Calculated properties

crystal & symmetry & theory & remark & c33 [GPa] & c44 [GPa] & c66 [GPa] & measured \\
\hline
orthorhombic cesium lead bromide & - & optB86b-vdW & it relaxed far from the starting structure & 16.7 & 5.9 & 7.4 & - \\
rock-salt sodium bromide & Fm-3m, #225 & AM05 & - & 37.2 & 9.3 & 9.3 & C44 9.98 GPa (cubic, single crystal, 300 K) \\
NaCl-type potassium bromide & - & AM05 & - & 28.8 & 5.3 & 5.3 & C44 5.1 GPa (cubic, single crystal, 298 K) \\
filled skutterudite CeOs4P12 & - & optB88-vdW & - & 332 & 115 & 115 & - \\
BiCuOSe & P4/nmm & r2SCANh & - & 112 & 28.2 & 47.2 & - \\
C15 TaV2 & Fd-3m, #227 & PBE+D3 & - & 279 & 34.8 & 34.8 & - \\
GdCOB (Ca4GdO(BO3)3) & Cm, #8 & LAK & - & 170 & 31.4 & 54.8 & - \\
Nb4AlC3 & P63/mmc & SCAN & - & 357 & 165 & 158 & - \\
hafnium tin carbide MAX phase & - & PBE0 & - & 260 & 105 & 86.6 & - \\
spinel Sn3N4 & Fd-3m & DFT-r2SCAN & - & 282 & 141 & 141 & - \\
gupeiite (triiron silicide) & - & RPBE & - & 255 & 137 & 137 & C44 135 GPa (single crystal, 293 K, ultrasonic) \\
magnetite (iron(II,III) oxide) & Fd-3m, #227 & RPBE & - & 212 & 56.7 & 56.7 & C44 97.1 GPa (magnetite, single crystal, 298 K) \\